Simulation summary

DFT (r2SCAN) predicts that K3YAs2O8 [P-3m1] has a conduction-band effective mass of 0.49 m0.
DFT (r2SCAN) predicts that HfIrCuSn [F-43m] has a conduction-band effective mass of 1.20 m0.
r2SCAN+rVV10 predicts that Tl2RbBr3 [Immm] has a conduction-band effective mass of 0.67 m0.
DFT (r2SCAN) gives YAG (Y3Al5O12) [Ia-3d] a conduction-band effective mass of 1.10 m0.
DFT (r2SCAN) gives α-CdSO4 [Pmn21] a conduction-band effective mass of 0.45 m0.
DFT (r2SCAN) predicts that SnSr6O8 [Fm-3m] has a conduction-band effective mass of 0.41 m0.
DFT (r2SCAN) gives Ba2Cu2GaF12 [P-1] a conduction-band effective mass of 30.00 m0.
r2SCAN+rVV10 gives K2Tl3Cl5 [C2/m] a conduction-band effective mass of 0.93 m0.